* Cu12Ga3Ge (P4/mmm), (114) surface: the study of adsorption in BEEF-vdW (on RPBE's structures) spread of the adsorption energy of COOH over BEEF-vdW's ensemble 0.20 eV, spread of the adsorption energy of COOH less that of HCOO over BEEF-vdW's ensemble 0.13 eV, spread of the adsorption energy of HCOO over BEEF-vdW's ensemble 0.26 eV
* (1 0 0) intermetallic CaCu2In surface (Pmma, #51), slab: large: the study of adsorption in BEEF-vdW (on RPBE's structures) spread of the adsorption energy of COOH over BEEF-vdW's ensemble 0.22 eV, spread of the adsorption energy of HCOO over BEEF-vdW's ensemble 0.36 eV, spread of the adsorption energy of COOH less that of HCOO over BEEF-vdW's ensemble 0.23 eV